La2Zn7Ag (Amm2) by PET-OMat-S (machine-learned potential) (remark: doubtful: the cell and its end members may not have kept one structure) => mixing energy relative to LaZn4 and LaAg4 in the Cmcm structure 11.98 meV/atom